Simulation summary

Calculations on amorphous Si2N2O with one added Al atom (charge 0, mean over cells' lowest sites) with r²SCAN (remark: this method missed its lab check; a learned potential made the glass; charge or spin leaves the guest in some cells; the guest binds to a flaw of the glass in some cells) yield a d_NN of Al of 1.74 Å.